First-principles data

α-cristobalite SiO<sub>2</sub>(101) with 4.9 Q³ silanols/nm², C atom (in C7H13N2Zr; bonded to 3 H and N; one of 2 alike) of the adsorbed product of the step O-Zr(C5H5)(NMe2)2* + NH3 → O-Zr(C5H5)(NH2)(NMe2)* + HNMe2 (earlier: ZrCp(NMe2)3 binds at O-H and loses NMe2 as HNMe2), adsorbate coverage of 0.61 per nm² by r2SCAN on r2SCAN+rVV10 geometries (remark: the product may have lower forms) => Bader charge on C in the ground state 0.43 e, final-state Bader charge of C, including the core-hole charge -0.72 e, gain in QTAIM electron population of the adsorbate due to the core hole (exaggerates the charge transfer) 0.09
Ru(0001), with a full layer of H in fcc hollows, C atom (in C8H25N4Ti, which has no bond to the surface; bonded to 3 H and N; one of 8 alike) of reacted Ti(NMe2)4 (turned into C8H25N4Ti (with H from the slab, with no bond to the surface)), coverage 0.99 per nm² by r2SCAN on r2SCAN+rVV10 geometries (remark: other products may be lower; the hole is probably overscreened in this small cell; a charge-transfer final state, so the main line may lie higher) => final-state Bader charge of C, including the core-hole charge -0.81 e, gain in QTAIM electron population of the adsorbate due to the core hole (exaggerates the charge transfer) 0.54
4H-SiC, N–P defect pair (N<sub>i</sub>–P<sub>Si</sub>), 4H polytype, charge 0, on the Si site with 4 C at 1.89 to 1.90 Å, atom: C with 1 N at 1.42 Å and 3 Si at 1.84 to 1.85 Å, 1.4 Å from the defect by r2SCAN => ground-state Bader charge of C -1.61 e, shift in the QTAIM atomic charge of C from its value in the defect-free crystal 1.12 e
aminated (001) surface of monoclinic HfO<sub>2</sub> with 3.8 bridging NH<sub>2</sub> and 3.8 bridging OH groups per nm², C atom (in C2H3O2; bonded to 2 O and C) of reacted acetic acid (split into C2H3O2 (on Hf) and H (on N)), adsorbate coverage of 0.95 per nm² by r2SCAN on r2SCAN+rVV10 geometries (remark: the surface is metastable, as it has a lower form; other products may be lower) => Bader charge on C in the ground state 1.64 e
clean Rh(111) surface, C atom (bonded to O and 2 C, and to Rh of the surface; C-O 1.36 Å, C-C 1.47 to 1.51 Å, C-surface Rh 2.16 Å) of intact adsorbed acetylacetone (enol), adsorbate coverage of 1.01 per nm² by r2SCAN on r2SCAN+rVV10 geometries => Bader charge on C in the ground state 0.56 e, final-state Bader charge of C, including the core-hole charge -0.49 e, gain in QTAIM electron population of the adsorbate due to the core hole (exaggerates the charge transfer) 0.92
clean Mo(110) surface, C atom (bonded to 2 H and 2 C) of intact adsorbed (2,4-dimethylpentadienyl)(ethylcyclopentadienyl)ruthenium, adsorbate coverage of 0.89 per nm² by r2SCAN on r2SCAN+rVV10 geometries (remark: partly dissociated, with a bond stretched by over 18%; the hole is probably overscreened in this small cell; a charge-transfer final state, so the main line may lie higher) => final-state Bader charge of C, including the core-hole charge -1.05 e, gain in QTAIM electron population of the adsorbate due to the core hole (exaggerates the charge transfer) 0.79
bare β-Ga<sub>2</sub>O<sub>3</sub> (010) surface, C atom (in C2H3O2; bonded to 2 O and C) of reacted acetic acid (split into C2H3O2 (on Ga) and H (on O)), adsorbate coverage of 0.73 per nm² by r2SCAN on r2SCAN+rVV10 geometries (remark: the surface is metastable, as it has a lower form; other products may be lower; less sure, as electrons probably drifted into a level that the hole pulls down) => final-state Bader charge of C, including the core-hole charge 0.47 e, gain in QTAIM electron population of the adsorbate due to the core hole (exaggerates the charge transfer) 0.38
gaseous tetrakis(dimethylamino)silane (Si(NMe2)4), C atom (bonded to 3 H and N; one of 8 alike), free molecule by r2SCAN on r2SCAN+rVV10 geometries => Bader charge on C in the ground state 0.37 e, final-state Bader charge of C, including the core-hole charge -0.74 e
Ir(111)-(2×2) with 0.25 ML of O in fcc sites, C atom (in C14H17Ru; bonded to 3 H and C) of the adsorbed product of the step Ru(EtCp)2 → C14H17Ru* + H* (Ru(EtCp)2 dissociates at a C-H bond of an ethyl's CH3), adsorbate coverage of 0.98 per nm² by r2SCAN on r2SCAN+rVV10 geometries (remark: the product may have lower forms) => Bader charge on C in the ground state -0.04 e, final-state Bader charge of C, including the core-hole charge -1.10 e, gain in QTAIM electron population of the adsorbate due to the core hole (exaggerates the charge transfer) 0.35
clean a-InGaZnO<sub>4</sub> slab, C atom (bonded to 3 H and C) of intact adsorbed EtSH, adsorbate coverage of 0.86 per nm² by r2SCAN on r2SCAN+rVV10 geometries (remark: one small patch, and a learned potential made the glass; at best metastable, as a reacted form is lower) => Bader charge on C in the ground state 0.04 e, final-state Bader charge of C, including the core-hole charge -1.09 e, gain in QTAIM electron population of the adsorbate due to the core hole (exaggerates the charge transfer) 0.12
bare RuAl (110) substrate, C atom (in C8H10O2Ru; bonded to 2 H, C and Ru; one of 2 alike) of reacted tricarbonyl(2,3-dimethylbutadiene)ruthenium (split into C8H10O2Ru (on Al and Ru) and CO (on Ru)), adsorbate coverage of 1.00 per nm² by r2SCAN on r2SCAN+rVV10 geometries (remark: other products may be lower; a charge-transfer final state, so the main line may lie higher) => final-state Bader charge of C, including the core-hole charge -1.21 e, gain in QTAIM electron population of the adsorbate due to the core hole (exaggerates the charge transfer) 0.89
clean Al(111) surface, C atom (bonded to 3 H and O) of intact adsorbed MeOH, adsorbate coverage of 0.91 per nm² by r2SCAN on r2SCAN+rVV10 geometries => Bader charge on C in the ground state 0.42 e, final-state Bader charge of C, including the core-hole charge -0.71 e, gain in QTAIM electron population of the adsorbate due to the core hole (exaggerates the charge transfer) 0.55
bare TiN(100), C atom (bonded to 3 H and C) of intact adsorbed Pt(MeCp)Me3, coverage 0.86 per nm² by r2SCAN on r2SCAN+rVV10 geometries (remark: partly dissociated, with a bond stretched by over 18%) => Bader charge on C in the ground state -0.03 e, final-state Bader charge of C, including the core-hole charge -1.16 e, gain in QTAIM electron population of the adsorbate due to the core hole (exaggerates the charge transfer) 0.43
clean, distorted cubic TaN(100) surface, C atom (in C2H3O; bonded to O and C, and to Ta of the surface) of reacted acetic acid (split into C2H3O (on Ta) and OH (on Ta)), adsorbate coverage of 0.65 per nm² by r2SCAN on r2SCAN+rVV10 geometries (remark: the thin slab distorts; the surface is metastable, as it has a lower form; other products may be lower) => Bader charge on C in the ground state 0.44 e, final-state Bader charge of C, including the core-hole charge -0.43 e, gain in QTAIM electron population of the adsorbate due to the core hole (exaggerates the charge transfer) 1.12
clean Cu(111) surface, C atom (in C3H9GeO3; bonded to 3 H and O; one of 3 alike) of reacted Ge(OMe)4 (split into C3H9GeO3 (on Cu) and CH3O (on Cu)), adsorbate coverage of 1.14 per nm² by r2SCAN on r2SCAN+rVV10 geometries (remark: other products may be lower) => Bader charge on C in the ground state 0.55 e
beta-Si3N4 [P63/m], C on Si's site next to a vacancy of N, charge +3, on the N site with 3 Si at 1.73 Å, atom: C with 3 N at 1.38 to 1.40 Å, part of the defect by r2SCAN => ground-state Bader charge of C 1.56 e
clean W(110) surface, C atom (bonded to H, 2 C and Hf; one of 5 alike) of intact adsorbed HfCp(NMe2)3, adsorbate coverage of 0.88 per nm² by r2SCAN on r2SCAN+rVV10 geometries => Bader charge on C in the ground state -0.15 e, initial-state C 1s CLS range over like atoms (max − min) 0.12 eV
bare Co(0001), C atom (in C2H5S; bonded to 3 H and C) of the adsorbed product of the step EtSH → SEt* + H* (EtSH dissociates at a bond to H), coverage 1.19 per nm² by r2SCAN on r2SCAN+rVV10 geometries (remark: the product may have lower forms) => Bader charge on C in the ground state -0.03 e
bare Si(100), with buckled dimers (p(2×2)), C atom (in C5O5W; bonded to O and W; one of 5 alike) of reacted W(CO)6 (split into C5O5W (on Si) and CO (on Si)), coverage 0.85 per nm² by r2SCAN on r2SCAN+rVV10 geometries (remark: other products may be lower) => Bader charge on C in the ground state 0.84 e, initial-state C 1s CLS range over like atoms (max − min) 0.51 eV
hydroxylated α-Al<sub>2</sub>O<sub>3</sub>(0001) slab carrying 15.3 bridging OH groups per square nanometer of surface, C atom (in C2H6Al; bonded to 3 H and Al; C-Al 2.02 Å) of the adsorbed product of the step O-SiMe3* + Al2Me6 → O-Al2Me5* + SiMe4 (earlier: SiMe3(NMe2) binds at O-H and loses NMe2 as HNMe2), adsorbate coverage of 0.73 per nm² by r2SCAN on r2SCAN+rVV10 geometries (remark: the product may have lower forms) => Bader charge on C in the ground state -0.70 e, final-state Bader charge of C, including the core-hole charge -1.40 e, gain in QTAIM electron population of the adsorbate due to the core hole (exaggerates the charge transfer) 0.10
hydroxylated wurtzite ZnO(0001), with 5.6 bridging OH per nm², C atom (in C2H5O3Zn; bonded to 3 H and C) of the adsorbed product of the step O-ZnEt* + O3 → O-Zn(OOOEt)* (earlier: ZnEt2 binds at O-H and loses Et as C2H6), coverage 0.92 per nm² by r2SCAN on r2SCAN+rVV10 geometries (remark: the slab has an unscreened polarization field; the product may have lower forms) => Bader charge on C in the ground state 0.02 e, final-state Bader charge of C, including the core-hole charge -1.12 e, gain in QTAIM electron population of the adsorbate due to the core hole (exaggerates the charge transfer) 0.11
bare GaN (10-10) substrate, C atom (in C2H3O2; bonded to 2 O and C) of reacted acetic acid (split into C2H3O2 (on Ga) and H (on N)), adsorbate coverage of 1.01 per nm² by r2SCAN on r2SCAN+rVV10 geometries (remark: other products may be lower) => Bader charge on C in the ground state 1.64 e
pristine (010) facet of Pnma NiSi (smallest lattice constant b), C atom (in C2H5Ga; bonded to 2 H, C and Ga) of reacted GaEt3 (split into C2H5Ga (on Ni) and 2 × C2H5 (on Si)), adsorbate coverage of 0.89 per nm² by r2SCAN on r2SCAN+rVV10 geometries (remark: the thin slab distorts; the surface is metastable, as it has a lower form; other products may be lower) => Bader charge on C in the ground state -0.36 e, final-state Bader charge of C, including the core-hole charge -1.15 e, gain in QTAIM electron population of the adsorbate due to the core hole (exaggerates the charge transfer) 0.81
bare m-ZrO<sub>2</sub>(-111) surface, C atom (bonded to 3 C and Ru; one of 2 alike) of intact adsorbed Ru(EtCp)2, adsorbate coverage of 0.75 per nm² by r2SCAN on r2SCAN+rVV10 geometries => Bader charge on C in the ground state -0.07 e, final-state Bader charge of C, including the core-hole charge -1.17 e, gain in QTAIM electron population of the adsorbate due to the core hole (exaggerates the charge transfer) 0.09